[PBEsol at r2SCAN's lattice] monoclinic HfO2 (P21/c), Si on Hf's site next to Sr on Hf's site, charge -2, C1 symmetry: mean distance from Si to 3 O neighbours (for the defect's Si) = 1.659 Å
[PBEsol at r2SCAN's lattice] alpha-aluminium oxide (R-3c, rhombohedral), Si-for-Al substitution, C3 geometry, q = +1: mean distance from Si to 3 O neighbours (for the defect's Si) = 1.771 Å